Calculated properties

1. α-SnO (space group P4/nmm, no. 129), +1.6% biaxial strain in the (100) plane: PBE+D3(BJ) (remark: without LO-TO splitting) highest zone-center phonon frequency 450 cm-1
2. cubic diamond (C), +1% biaxial strain in the (001) plane: AIREBO (force field) (remark: without LO-TO splitting) highest zone-center phonon frequency 1621 cm-1; vs measured: unstrained C (diamond, Fd-3m): highest zone-centre phonon 1332 cm⁻¹ (single crystal, Raman)
3. cubic perovskite SnCaO3 (space group Pm-3m, no. 221): DFT (PBE) (remark: without LO-TO splitting) highest zone-center phonon frequency 677 cm-1
4. ZnMg3Se4 (space group P-43m, no. 215): AM05 (remark: without LO-TO splitting) highest zone-center phonon frequency 319 cm-1